GGA-PBEsol predicts that a neutral niobium-site vacancy in Zr4Nb2C3N3 (space group C2/m, #12) (36-atom simulation cell, with respect to the elemental phases) has an E_form of 4.45 eV.

r²SCAN predicts that the (10-10) surface of Y3Pd2Ga3Ge (space group P-62m) (12.7 Å film) has a calculated band gap of 0.00 eV.